Simulation summary

otherwise H-covered 3C-SiC(001)-2×1, reaction N2(g) → N2* (addition to dangling bonds; one N atom bonds to each site) at the two atoms of one dimer (bare Si and bare Si), 1.52 nm² surface cell
functional: RPBE//r2SCAN+rVV10
remark: r2SCAN+rVV10 missed its lab check on barriers; no saddle was found
activation barrier (from the adsorbed state): 0.71 eV
overall barrier (largest rise from any state to a later one): 0.90 eV

aqueous SiH2F-SiH3 + H2O reaction assisted by H3PO4 (Si–Si cleavage in a cluster model of silicon), 3 added explicit waters, c(etchant) = 1 mol/L, along the associative path
functional: ωB97M-V/SMD//B3LYP-D4
remark: this method missed its lab check; the vibrations don't confirm a saddle
Gibbs energy of the second transition state relative to the separated reactants (Si-Si breaks, 25 °C): 103.7 kJ/mol

surface reaction CH3OH_ads → CH2OH_ads + H_ads on Ir(111) with 7.8 × 10¹⁴ cm⁻² of preadsorbed Cl, surface cell area 1.03 nm²
functional: harmonic transition-state theory on rev-vdW-DF2
remark: this method missed its lab check on clean surfaces' barriers; the barrier may be too high, as the path starts above the reactants' lowest state; the layer rearranges into a higher form than its reference, and a lower one may exist; the search may have missed a lower arrangement of the layer
log10 of the reaction probability per collision from the gas (300 °C, if the layer doesn't block it): -7.8

vacancy-compensated Mg-doped Hf0.5Zr0.5O2 in the antipolar Pbca structure, 6.25% Mg on cation sites, 3.12% V_O on O sites, in-plane lattice fixed to the polar phase's (001) plane at 0% biaxial strain, most stable orientation of this phase, one Hf15Zr15Mg2O62 special quasirandom structure
functional: r2SCAN+rVV10
mean Bader charge of Mg: 1.77 e
mean Bader charge of Hf: 2.73 e
mean Bader charge of Zr: 2.69 e
mean Bader charge of O: -1.37 e

amorphous In2O3, O atom (bonded to 3 In at 2.12 to 2.16 Å), defect-free, quenched sample 6
functional: r2SCAN with semicore states
remark: such values missed their lab check; a learned potential made the glass
quadrupole coupling C_Q of ¹⁷O: 4.10 MHz

surface reaction N2H4(ads) → 2 NH2(ads) on Ru(10-15) with 1.8 preadsorbed acetylacetonate ligands per nm², 1.69 nm² cell, acac: acetylacetonate
functional: r2SCAN+rVV10//rev-vdW-DF2
remark: the same calculation in rev-vdW-DF2 missed its lab check on clean surfaces' barriers; the clean surface's cell may differ in width
energy of the transition state less that on the clean surface, both relative to the gas: -0.42 eV

amorphous Ga2O3, O atom (neighbours Ga at 1.81 Å (which has 4 O), Ga at 1.84 Å (4 O), Ga at 2.03 Å (5 O)), defect-free, quenched sample 7
functional: r2SCAN
remark: not checked against measurements; a learned potential made the glass
initial-state O 1s binding-energy shift (relative to its element's mean in the defect-free film): 0.44 eV

ferroelectric o-phase (Pca21) Hf0.5Zr0.5O2 (001) layer between two grounded W (110) contacts, 8 cation planes thick, ordered alloy, bcc W strained to fit the film, abrupt single-domain model, polarization counted from cubic fluorite, with Mo in place of all the outermost cations and 1 O added for each outermost cation at its top interface, polarized toward the top interface, at the interface that the polarization points toward
functional: r2SCAN+rVV10
remark: not checked against measurements; the film reconstructed here
areal density of contacts from the film's O to the electrode's W: 27.8 per nm²
shortest length of contacts from the film's O to the electrode's W: 1.97 Å
mean length of contacts from the film's O to the electrode's W: 2.10 Å
areal density of contacts from the film's Mo to the electrode's W: 22.7 per nm²
shortest length of contacts from the film's Mo to the electrode's W: 2.68 Å
mean length of contacts from the film's Mo to the electrode's W: 3.23 Å

[Zn(C2H3O2)2(H2O)4](aq) + C2H3O2⁻(aq) ⇌ [Zn(C2H3O2)3(H2O)3]⁻(aq) + H2O, ligand, in any protonation state: acetate
functional: PBE0-D3(BJ)/SMD//B3LYP-D4 with 12 explicit outer waters
remark: the same calculation in ωB97M-V/SMD missed its lab check; the method's mean absolute error on like measurements is 3.3 log units
log10 of the binding constant at 25 °C: 0.2

reaction 2 Ni(EtCp)2(g) + 9/2 [AlH(CH3)2]2(g) → Ni2Al3(s) + 6 Al(CH3)3(g) + 4 cyclo[C(CHCH3)CHCHCHCH](g) + 13/2 H2(g)
functional: r2SCAN+rVV10//rev-vdW-DF2
remark: this method missed its lab check, putting depositions too far uphill
electronic reaction energy: 4.29 eV
reaction free energy with each gas at 1 bar (200 °C): -3.37 eV
reaction free energy with each gas at 1 bar (300 °C): -4.77 eV
reaction free energy with each gas at 1 bar (400 °C): -6.17 eV

Si2H6 adsorbed on Si-terminated Mo3Si(110) precovered with 8.9 Cl per nm², 1.35 nm² cell
functional: RPBE//rev-vdW-DF2
remark: the same calculation in rev-vdW-DF2 missed its lab check on clean surfaces; an adsorbed state may be short-lived; an adsorbate has partly split; it binds differently on the clean surface
change in adsorption energy from the clean surface (positive if weaker): 0.93 eV

anatase TiO2 (I41/amd), Ni on Ti's site, charge -1, spin 1/2, about D2d symmetry, nucleus: Ti with 6 O at 1.85 to 1.99 Å, 3.75 Å from the atom with the most spin, mean of 4 alike
functional: r2SCAN on HSE06 geometries
remark: hardly checked against measurements for such a metal; in a test radical the isotropic part was over 25% off the all-electron value
isotropic ⁴⁷Ti hyperfine coupling a: -1.17 MHz
axial ⁴⁷Ti hyperfine coupling b (A∥ = a + 2b): -0.35 MHz